First-principles data

Sr2Pd2Bi (Immm) | r²SCAN | mass per unit volume: 7.58 g/cm³ | E_compound − E_competing phases: 56 meV per atom | energy of cohesion: 3.59 eV atom⁻¹ | DOS(EF): 0.45 per eV per atom
AlMg30NaO32 (100) surface (P4/mmm) | r²SCAN | surface energy: 1.0 J/m²
Co9Si4B2 (I-42m), interstitial Br (Br_i) | r²SCAN | change in cell volume induced by one extra bromine atom: 21.8 Å³ | change in total magnetization of the cell upon insertion of one Br atom: 3.62 μ_B
ScY2N3 (P-3m1), interstitial Mg (Mg_i) | the study of a defect (r2SCAN, against HSE06's band edges) | defect formation energy for a midgap Fermi level, minimized over the allowed atomic chemical potentials: 1.86 eV | ΔEf of the interstitial (EF at mid-gap, μ of the pure element): 1.86 eV